Computed values

Q: What does rev-vdW-DF2 give for the reaction Ir(cod)(Cp)* → Ir(cyclo[CCHCHCHCH])(cod)* + H* on Ir(211) precovered with 1.6 (Cp) per nm² (1.82 nm² cell, cod: 1,5-cyclooctadiene) (remark: this method missed its lab check on clean surfaces' barriers; the barrier may be far too high, as the path may not begin at the reactant's lowest pose; any barrier to entering the layer is left out)?
A: The transition-state energy relative to the gas-phase reactant is -2.21 eV.